orthorhombic ordered Ga0.8Al0.2P0.2Sb0.8 (100) (space group Imm2), d_slab = 8.5 Å; HSE06; E_vac − E_CBM: 3.98 eV